According to HISS, H_i in a-In-Sn-Zn-O (In:Sn:Zn = 3:1:2) (145-atom sample no. 5, Fermi level at the conduction band minimum, against ½H2) (remark: a learned potential made the glass; not checked against measurements) has an E_f at the most stable site (q = +1) of -1.18 eV, a formation energy at the most stable site in charge state -1 (hydride only at charge -1) of 0.85 eV and a formation energy at the energetically preferred site for a hydroxyl beside a pair of trapped electrons, net charge -1 of 0.22 eV.
According to HSE06, interstitial H in non-crystalline In-Ti oxide of metal ratio In:Ti = 5:1 (155-atom sample no. 5, Fermi level at the conduction band minimum, against ½H2) (remark: a learned potential made the glass; not checked against measurements) has an E_f at the most stable site (q = +1) of -1.03 eV, a formation energy at the most stable site in charge state -1 (hydride only at charge -1) of 0.81 eV and a formation energy at the energetically preferred site for a hydroxyl beside a pair of trapped electrons, net charge -1 of 0.08 eV.